crystal, symmetry, case, functional, ΔE_sub [eV]
CuSb₃Ti₂, P4̄m2, "Sn at the Sb position (SnSb) (5-fold site), substituted fraction x = 1/12", HSE06, 0.7